DFT results

cubic Laves phase Al2Lu (Fd-3m) by r2SCAN + SOC (remark: not checked against measurements) -> λ_e-ph 0.348, λ_tr 0.359, logarithmic average phonon frequency ω_log 19.8 meV